When O-site vacancy in amorphous quaternary In–Ga–Zn–O, In:Ga:Zn = 2:3:1 (simulation cell of 174 atoms, sample ID 2, Fermi level at the conduction band bottom, energies vs. ½O$_{2}$) is calculated with HISS (remark: a learned potential made the glass; not checked against measurements), the formation energy at the most stable site in charge state +2 is 2.65 eV and the formation energy at the most stable site in charge state 0 is 2.50 eV.

We ran HSE06-D3(BJ)//r2SCAN+rVV10 on the reaction O-H* + O-Hf(OH)3* → (O)2Hf(OH)2* + H2O (condensation; following O-H* + HfCl4 → O-HfCl3* + HCl and then O-HfCl3* + H2O → O-HfCl2(OH)* + HCl and then O-HfCl2(OH)* + H2O → O-HfCl(OH)2* + HCl and then O-HfCl(OH)2* + H2O → O-Hf(OH)3* + HCl; the grafted Hf is bonded to two O and one OH of the surface) on hydroxylated monoclinic HfO2(-111), with 2.3 terminal OH and 2.3 bridging OH per nm² (1.31 nm² cell) (remark: not checked against measurements) and found that its reaction barrier is 0.95 eV, its reverse activation energy from the adsorbed products is 0.16 eV and its overall energy barrier including desorption (largest rise from any state to a later one) is 1.93 eV.

We ran PBE0-D3(BJ)//ωB97X-D3(BJ) on the polar dissociation of an isolated CrOF molecule to CrF⁺ and O⁻ by electron impact (remark: not checked against measurements) and found that its minimum energy thermochemically required for the reaction at 0 K is 11.59 eV.

We ran DFT (PBEsol) on Pb$_{2}$Bi$_{2}$Te$_{5}$ (P$\bar{3}$m1) (relaxed using the r2SCAN functional) (remark: without dispersion, so weakly bound layers or chains may lie too far apart; its Fermi surface is small, so slight doping could change this greatly; it has a gap, or nearly one, in some functional, so may be no metal) and found that its Sharvin conductance per unit area through the (0001) plane is 0.0148 ×10¹⁵ S/m², its Sharvin conductance per unit area through the (10$\bar{1}$0) plane is 0.0300 ×10¹⁵ S/m², its Sharvin conductance per unit area through the (11$\bar{2}$0) plane is 0.0303 ×10¹⁵ S/m² and its Sharvin conductance per unit area through the (10$\bar{1}$1) plane is 0.0295 ×10¹⁵ S/m².

When gaseous PbF4⁺ (doublet, cation of: lead tetrafluoride) is calculated with ωB97X-D3(BJ), the zero-point energy is 0.179 eV, the ω$_{min}$ (harmonic) is 84 cm⁻¹ and the maximum harmonic wavenumber ν̃_max is 695 cm⁻¹.

When an O atom (bonded to 1 In and 2 Ga at 1.85 to 2.15 Å) in InGaZnO$_{4}$ quenched into the amorphous state at 270 K ps⁻¹ (quenched structure 1, no defects) is calculated with LAK on r2SCAN geometries (remark: such values missed their lab check; a learned potential made the glass), the nuclear quadrupole coupling constant C_Q of ¹⁷O is 6.01 MHz.

We ran r2SCAN+rVV10//rev-vdW-DF2 on adsorbed CH$_{4}$ on Cu(111) (remark: the same calculation in rev-vdW-DF2 missed its lab check on binding energies) and found that its free energy of adsorption with harmonic vibrational contributions at 200 °C and 10 Pa is 0.63 eV, its free energy of adsorption with harmonic vibrational contributions at 300 °C and 10 Pa is 0.78 eV and its free energy of adsorption with harmonic vibrational contributions at 400 °C and 10 Pa is 0.93 eV.

When Li diffusing by the vacancy mechanism in Ru (P6$_{3}$/mmc) (substitutional on the Ru site, paired with V_Ru) is calculated with r2SCAN meta-GGA (remark: not checked against measurements), the migration energy for three-dimensional diffusion is 1.94 eV, the E$_{saddle}$,max (solute hops) − E$_{min}$ (solute–vacancy pair) is 0.61 eV and the solute–vacancy binding energy (positive = attractive) is 0.20 eV.

We ran RPBE ΔSCF on r2SCAN+rVV10 geometries on a surface O atom (bonded to 3 Mo, and to Si of the adsorbate; 0.3 Å above the adsorbate-free surface's top heavy atom) beside reacted SiMe3Cl (split into C3H9Si (on O) and Cl (on Mo)) on Mo(110)-(2×1) with 0.5 ML of O in threefold hollow sites (adsorbed at an areal density of 0.89/nm²) (remark: its lab check passed, but had no case like this; other products may be lower) and found that its O 1s binding energy (referenced to the Fermi level, calibrated to one measured line) is 531.30 eV.

We ran DFT (PBEsol) on a 4-atom Au cluster on a θ-TaN(0001) slab whose next N plane is replaced entirely by NH (most favorable stacked or standing-up configuration) (remark: an idealized termination) and found that its closest Au···Au contact within the cluster is 2.52 Å, its shortest bond length to surface N is 2.09 Å, its net atomic charge summed over the cluster, Bader method is -0.27 e, its net Hirshfeld spin moment of the cluster is 0.0 μB and its E$_{adh}$ (vs. isolated cluster at its as-adsorbed geometry, positive if bound) is 1.87 eV.

We ran r2SCAN meta-GGA on the Ir2Si-terminated MnP-type IrSi(101) / 7.3 F atoms per nm² / Ir2Si-terminated MnP-type IrSi(101) junction (listed from the bottom up, close-packed rows parallel, the two leads twinned) (remark: an idealized interface; a lower structure may exist) and found that its net Bader charge per unit area of the F is -6.5 e/nm².

We ran r2SCAN+rVV10 on a 6-atom Co cluster on monolayer MoSe2 (lowest form found, unreacted with the surface) (remark: this method missed its lab check) and found that its energy gain per atom on clustering of isolated adatoms (positive if clustering is favourable) is 0.86 eV and its E$_{bind}$ per atom, free-atom reference (positive = stable) is 2.86 eV.